Within PBE0-D3(BJ)//ωB97X-D3(BJ), gas-phase silyl group transfer between MoO2F2 and SiHCl3 producing MoO2(SiCl3)F and HF (remark: not checked against measurements) is found to have an enthalpic barrier at 298 K from infinitely separated reactants along the singlet reaction path of 166.2 kJ mol⁻¹.
Within ωB97M(2)//PBE0-D3(BJ), the gas-phase reaction Zr(OEt)4 → Zr(OH)(OEt)3 + C2H4 (remark: not checked against measurements) is found to have a single-step barrier height in enthalpy at 298 K of 276.5 kJ mol⁻¹.
Within PBE0-D3(BJ)//ωB97X-D3(BJ), gas-phase silyl group transfer between AlH(CH3)2 and SiH4 producing AlH(SiH3)(CH3) and CH4 (remark: not checked against measurements) is found to have an enthalpic barrier at 298 K from infinitely separated reactants along the singlet reaction path of 102.7 kJ mol⁻¹.
the gas-phase reaction AlCl3 + H2S → AlCl2(SH) + HCl was studied in CCSD(T)//ωB97M-V (remark: not checked against measurements; the saddle lies below the separated products; the barrier from the reactants' complex may be much higher), where its one-step barrier height in enthalpy at 298 K with respect to the free reactants equals 18.9 kJ mol⁻¹.
the gas-phase reaction Nb(OiPr)5 → NbH(OiPr)4 + Me2CO was studied in r2SCAN-D4//PBE0-D3(BJ) (remark: not checked against measurements; the saddle lies below the separated products), where its single-step barrier height in enthalpy at 298 K equals 148.0 kJ mol⁻¹.
Within PW6B95-D3(BJ)//ωB97X-D3(BJ), the protonolysis reaction WCl5(g) + HCOOH(g) → W(HCOO)Cl4(g) + HCl(g) (remark: the same calculation in ωB97M-V missed its lab check on activation energies; strong spin-orbit coupling is left out) is found to have an enthalpy of activation at 298 K (doublet pathway, from separated reactants) of 7.2 kJ mol⁻¹.
Within ωB97M(2)//PBE0-D3(BJ), the gas-phase reaction Lu(NEt2)3 → LuH(NEt2)2 + EtN=CHMe (remark: not checked against measurements; the saddle lies below the separated products) is found to have a single-step barrier height in enthalpy at 298 K of 84.2 kJ mol⁻¹.
the gas-phase reaction Si(tBu)Cl3 → SiHCl3 + Me2C=CH2 was studied in CCSD(T)//PBE0-D3(BJ) (remark: not checked against measurements), where its single-step barrier height in enthalpy at 298 K equals 345.3 kJ mol⁻¹.
Within ωB97M(2)//PBE0-D3(BJ), the gas-phase reaction AsBr3 + H2O → AsBr2(OH) + HBr (remark: not checked against measurements; the barrier from the reactants' complex may be much higher) is found to have a one-step barrier height in enthalpy at 298 K with respect to the free reactants of 62.9 kJ mol⁻¹.
the gas-phase reaction GaH2(OtBu) → GaH2(OH) + Me2C=CH2 was studied in r2SCAN-D4//PBE0-D3(BJ) (remark: not checked against measurements), where its single-step barrier height in enthalpy at 298 K equals 222.3 kJ mol⁻¹.
the gas-phase protolysis Rh(C2H4)2Cp + HCOOH → Rh(C2H4)2(HCOO) + CpH was studied in PW6B95-D3(BJ)//ωB97X-D3(BJ) (remark: the same calculation in ωB97M-V missed its lab check on activation energies; part of the path wasn't followed, so the barrier may be higher), where its enthalpic barrier at 298 K from infinitely separated reactants along the singlet reaction path equals 107.5 kJ mol⁻¹.
BCl3 + SiCl2 → BCl2SiCl3 (insertion, gas phase) was studied in PBE0-D3(BJ)//ωB97X-D3(BJ) (remark: the same calculation in ωB97M-V missed its lab check on activation energies), where its enthalpic barrier at 298 K from infinitely separated reactants along the singlet reaction path equals -9.0 kJ mol⁻¹.
the gas-phase reaction La(NHMe)3 → LaH(NHMe)2 + HN=CH2 was studied in ωB97M-V//PBE0-D3(BJ) (remark: not checked against measurements; the saddle lies below the separated products), where its single-step barrier height in enthalpy at 298 K equals 122.2 kJ mol⁻¹, its single-step barrier height in Gibbs free energy at 298 K and 1 bar equals 120 kJ mol⁻¹, its single-step barrier height in Gibbs free energy at 500 K and 1 bar equals 118 kJ mol⁻¹ and its single-step barrier height in Gibbs free energy at 700 K and 1 bar equals 115 kJ mol⁻¹.
the gas-phase reaction CH3CH2OH + cyclo[OSiH2OSiH2OSiH2] → CH3CH2OSiH2OSiH2OSiH2OH (second reactant: a molecular model of a siloxane ring of three Si; surface modeled: silica) was studied in PBE0-D3(BJ)//ωB97X-D3(BJ) (remark: not checked against measurements), where its enthalpic barrier at 298 K from infinitely separated reactants along the singlet reaction path equals 74.7 kJ mol⁻¹.
the gas-phase reaction HCl + SiH(OSiH3)3 → H2 + SiCl(OSiH3)3 (second reactant: a molecular model of a hydride; surface modeled: silica) was studied in r2SCAN-D4//ωB97X-D3(BJ) (remark: not checked against measurements), where its enthalpic barrier at 298 K from infinitely separated reactants along the singlet reaction path equals 111.6 kJ mol⁻¹.
Within PW6B95-D3(BJ)//ωB97X-D3(BJ), the gas-phase reaction Zr(N(CH3)2)4 + Si(NH2)4 → Zr(NHSi(NH2)3)(N(CH3)2)3 + HN(CH3)2 (second reactant: a molecular model of an amino group; surface modeled: silicon nitride) (remark: not checked against measurements; another of the model's groups binds in the highest saddle, which may lie too low) is found to have an enthalpic barrier at 298 K from infinitely separated reactants along the singlet reaction path of -24.5 kJ mol⁻¹.
Within r2SCAN-D4//PBE0-D3(BJ), the gas-phase reaction Zr(NMe2)3(OtBu) → Zr(NMe2)3(OH) + Me2C=CH2 (remark: not checked against measurements) is found to have a single-step barrier height in enthalpy at 298 K of 233.1 kJ mol⁻¹.
Within ωB97M-V//ωB97X-D3(BJ), the gas-phase addition reaction of WOCl4 with HI giving W(OH)Cl4I (remark: not checked against measurements) is found to have an enthalpic barrier at 298 K from infinitely separated reactants along the singlet reaction path of 107.3 kJ mol⁻¹.
VOCl3 + SiH2 → VO(SiH2Cl)Cl2 (insertion, gas phase) was studied in r2SCAN-D4//ωB97X-D3(BJ) (remark: the same calculation in ωB97M-V missed its lab check on activation energies), where its enthalpic barrier at 298 K from infinitely separated reactants along the singlet reaction path equals -45.3 kJ mol⁻¹.
Within r2SCAN-D4//PBE0-D3(BJ), the gas-phase reaction AlH2(CH3) → Al(CH3) + H2 (remark: the same calculation in ωB97M-V missed its lab check on main-group barriers) is found to have an activation enthalpy of an individual reaction step at 298 K of 262.5 kJ mol⁻¹.
the gas-phase reaction Si(CH3)3(OCH3) + SiF(OSiH3)3 → SiF(CH3)3 + Si(OCH3)(OSiH3)3 (second reactant: a molecular model of a fluoride; surface modeled: silica) was studied in PBE0-D3(BJ)//ωB97X-D3(BJ) (remark: not checked against measurements), where its enthalpic barrier at 298 K from infinitely separated reactants along the singlet reaction path equals 92.4 kJ mol⁻¹.
Within ωB97M-V//PBE0-D3(BJ), the gas-phase reaction CH3CH2OH → C2H4 + H2O (remark: this method missed its lab check on main-group barriers) is found to have an activation enthalpy of an individual reaction step at 298 K of 268.1 kJ mol⁻¹.
the gas-phase addition reaction of CrO2Cl2 with H2 giving Cr(OH)2Cl2 was studied in CCSD(T)//ωB97X-D3(BJ) (remark: not checked against measurements; a large T1 diagnostic; its basis overbinds saddles with such heavy atoms, so the barrier is probably too low), where its enthalpic barrier at 298 K from infinitely separated reactants along the singlet reaction path equals 93.0 kJ mol⁻¹.
the gas-phase reaction Al(CH2CHCH2)(N(CH3)2)2 → AlH(CH2CHCH2)(N(CH3)2) + CH3NCH2 was studied in optB88-vdW//PBE0-D3(BJ) (remark: the same calculation in ωB97M-V missed its lab check on main-group barriers; the saddle lies below the separated products), where its activation enthalpy of an individual reaction step at 298 K equals 148.5 kJ mol⁻¹.